When kesterite Li2CuPS4 is calculated with PBEsol, the static ε_r is 8.3.
We ran HSE06 on tetragonal intermetallic Sr4NiAu (space group P4/mmm) and found that its heat of formation is -0.16 eV atom⁻¹.